| Compound | Space group | Method | Largest spin moment on one atom [μB] |
|---|---|---|---|
| PrZnSbO | P4/nmm, no. 129 | HISS | 1.887 |